DFT results

[LDA on r2SCAN+rVV10 geometries] slab of hexagonal wurtzite Al0.67Sc0.33N(0001) in contact on both sides with the (0001) surface of short-circuited ruthenium electrodes, 8 cation planes thick, ordered alloy with zigzag chains of the rarer cation, hcp Ru strained to fit the film, abrupt single-domain model, polarized from bottom to top, with one N moved from the film's outermost layer into the electrode at the bottom interface, one per 83 Å², neutral cell (remark: not checked against measurements): E(N moved into electrode) − E(N on its original site) = 2.73 eV